{"formula": "ZnLa₆Ge", "sg": "I4/mmm", "xc": "r2SCAN", "mean Bader charge (La) [e]": 0.45, "mean Bader charge (Zn) [e]": -1.05, "mean Bader charge (Ge) [e]": -1.65}
{"formula": "La3AuSnSe7", "sg": "P63", "xc": "r²SCAN+rVV10 shifted to the HSE06 gap", "calculated onset above band gap [eV]": 0.31, "onset of direct absorption at 10 per μm [eV]": 2.72, "direct absorption at 589 nm [per μm]": 0.00, "efficiency of an ideal solar cell 0.5 μm thick by direct absorption [%]": 11.9}
{"formula": "RhSnS3", "sg": "P21/m", "xc": "r²SCAN+rVV10", "states at the Fermi level [per eV per atom]": 0.37}
{"formula": "CuMn₂V₃P₆O₂₄", "sg": "P1", "xc": "r²SCAN+U", "nearest neighbours (P–O) [Å]": 1.48, "nearest neighbours (V–O) [Å]": 1.81, "nearest neighbours (Cu–O) [Å]": 1.89, "nearest neighbours (Mn–O) [Å]": 2.10}
{"formula": "SnMg", "sg": "R3̄m", "xc": "r2SCAN", "volume [Å³ per atom]": 24.0}
{"formula": "Al₄Ca₃Si₆", "sg": "P3̄m1", "xc": "r2SCAN", "states at the Fermi level per eV per atom of its element (Ca 3d)": 0.13, "states at the Fermi level per eV per atom of its element (Al 3p)": 0.017, "states at the Fermi level per eV per atom of its element (Si 3p)": 0.13}
{"formula": "ZnSc₃O", "sg": "Pm3̄m", "xc": "r2SCAN", "bulk modulus [GPa]": 109}
{"formula": "CsK2RuCl8", "sg": "P2/m", "xc": "r²SCAN+rVV10", "states at the Fermi level [per eV per atom]": 0.16}
{"formula": "Al₃Pt₄TiY₂", "sg": "P4̄m2", "xc": "r2SCAN", "nearest neighbours (Pt–Al) [Å]": 2.45, "nearest neighbours (Ti–Pt) [Å]": 2.57, "nearest neighbours (Y–Pt) [Å]": 3.18}
{"formula": "AlFe₄Zr", "sg": "F4̄3m", "xc": "r2SCAN", "site moments (Zr) [μB]": -0.64, "site moments (Fe) [μB]": 2.30, "site moments (Al) [μB]": -0.16}
{"formula": "PdSeBr2", "sg": "P-1", "xc": "HSE06", "calculated band gap [eV]": 1.81}
{"formula": "K3SnIrCl8", "sg": "Pmn21", "xc": "r²SCAN+rVV10", "elastic constant (C11) [GPa]": 29.4, "elastic constant (C12) [GPa]": 13.9, "elastic constant (C13) [GPa]": 14.3, "elastic constant (C22) [GPa]": 36.7, "elastic constant (C23) [GPa]": 13.4, "elastic constant (C33) [GPa]": 25.3}